Calculated properties

With hybrid DFT (HSE06), we obtain for substitutional Ge on the Be site in orthorhombic BeSiN$_{2}$ (Pna2$_{1}$, no. 33) (1 of 8 replaced) a calculated largest energy gap near the Fermi level of 2.892 eV and a calculated energy gap between occupied and unoccupied states of 2.349 eV.
With AM05, we obtain for PbSiO$_{3}$ (Pm$\bar{3}$m, no. 221) an isotropic shear modulus μ (Hill approximation) of 135.9 GPa, a Hill-averaged Young's modulus of 339.1 GPa, a second-order elastic constant C$_{11}$ of 315.7 GPa, a second-order elastic constant C$_{12}$ of 178.3 GPa, a second-order elastic constant C$_{44}$ of 214.1 GPa and a ν (Hill average) of 0.248. In experiments on PbSiO3 (amorphous), the Young's modulus is 44.08 GPa.
With r2SCAN+rVV10, we obtain for the (100) surface of BaGePdSi2 (I4mm, No. 107) (thickness t = 8.8 Å) (remark: doubtful) a N(E) within ~0.2 eV of E$_{F}$ of 0.366 states/eV per atom.
Calculations on the neutral Ag vacancy (site 2 of 4) in AgAl intermetallic (I4mm, no. 107) (Al-rich limit, 24-atom supercell) with PET-MAD-S 1.6 (machine-learned potential) yield a defect formation enthalpy ΔH$_{f}$ of 0.8 eV.
With DFT (PBEsol), we obtain for a neutral Bi interstitial in YRh2Bi2 (Pmmn) (30-atom cell) a N(E) within ~0.4 eV of E$_{F}$ of 0.557 states/eV per atom.
With hybrid DFT (HSE06), we obtain for RhPS (P2$_{1}$3, no. 198) (remark: doubtful: two programs disagree under PBEsol) an Im(ñ) at 589 nm of 0.000.
With DFT (r2SCAN), we obtain for the (110) surface of VNiGe (Pnma) (4.6 Å film) a mean nearest-neighbour distance of 2.295 Å, a vertical distance between the film's topmost and bottommost nuclei of 3.789 Å and a minimum interatomic distance of 2.232 Å.
With hybrid DFT (HSE06), we obtain for InGaAl2O6 (R3m, #160) a calculated largest energy gap near the Fermi level of 4.120 eV and a calculated energy gap between occupied and unoccupied states of 4.120 eV.
Calculations on a two-dimensional structure of LiCN$_{4}$H$_{2}$O (P$\bar{1}$, no. 2) (1L nanosheet) with rVV10 yield an ionization potential (IP) of 5.9 eV.
Calculations on titanium chromium tantalum carbide (Ti$_{2}$CrTa$_{3}$C$_{6}$) (P$\bar{1}$, no. 2) with DFT (PBEsol) yield a N(E) within ~0.4 eV of E$_{F}$ of 0.361 states/eV per atom, a spin polarization P close to the Fermi level of 11.05 % and a largest local magnetic moment (spin contribution) of 1.435 μ_B.
Calculations on C substituting for N (next to 1 Ti and 5 Zr) in Zr3TiN4 (I4/mmm) (1 in 16) with DFT (r2SCAN) yield a ΔE$_{sub}$ of 1.5 eV.
Calculations on the neutral As vacancy (site 2 of 6) in In$_{2}$Ga$_{3}$BAs$_{6}$ (Pmm2, no. 25) (calculated in a cell of 24 atoms) with hybrid DFT (HSE06) yield a calculated energy gap between occupied and unoccupied states of 0.000 eV.
With hybrid DFT (HSE06), we obtain for the (10$\bar{1}$0) facet of La$_{6}$RhCo$_{2}$ intermetallic (P$\bar{3}$1m, no. 162) (12.1-Å-thick slab) a calculated band gap of 0.0 eV.
Calculations on scandium selenide (Sc$_{2}$Se$_{3}$) (R$\bar{3}$m, no. 166) with rVV10 yield a calculated largest energy gap near the Fermi level of 1.150 eV and a calculated energy gap between occupied and unoccupied states of 1.150 eV. Experiment gives Sc2Se3 (Fddd) a band gap of 2.13 eV.
With sX-LDA, we obtain for the (110) surface of HfNH (F-43m) (8.7 Å film) a calculated minimum vertical band gap of 2.051 eV.
With MACE-MPA-0 (machine-learned potential), we obtain for neutral antisite Se on the Ga sublattice in chromium gallium selenide (Cr$_{2}$GaSe$_{4}$) (Fd$\bar{3}$m, no. 227) (pure-element reservoirs, 28-atom supercell) a defect formation enthalpy ΔH$_{f}$ of 1.8 eV.
Calculations on tungsten molybdenum carbide (W$_{4}$MoC$_{5}$) (P$\bar{6}$m2, no. 187) with hybrid DFT (HSE06) yield a N(E) within ~0.4 eV of E$_{F}$ of 0.116 states/eV per atom.
Calculations on a neutral Si vacancy in GeSiO4 (P-421m) (24-atom cell, from the pure elements) with DFT (r2SCAN) yield a defect formation enthalpy ΔH$_{f}$ of 15.2 eV.
Calculations on YPt5AlGa (Fmm2) with DFT (r2SCAN) yield a mean atomic volume of 16 Å³/atom.
With DFT (PBEsol), we obtain for the neutral N vacancy in rock-salt ZrN (N-rich limit, 32-atom supercell) a defect formation enthalpy ΔH$_{f}$ of 3.5 eV.
With rev-vdW-DF2, we obtain for V substituting for Mo (next to 8 W) in TaW3Mo4 (Pmmm) (1 in 16) (remark: doubtful: it includes the strain energy of another functional's geometry) a ΔE$_{sub}$ of -0.2 eV.
Calculations on the (110) facet of MgZrPtAg intermetallic (F$\bar{4}$3m, no. 216) (9.3-Å-thick slab) with DFT (PBEsol) yield a surface energy γ of 1.4 J/m^2.
With rVV10, we obtain for a sheet of HfZrS2Se2 (Cm) (3 layers) an ionization potential (IP) of 6.0 eV.
With HLE16, we obtain for the (001) facet of lead telluride (PbTe$_{2}$) (Pa$\bar{3}$, no. 205) (15.3-Å-thick slab) an EA of 4.4 eV.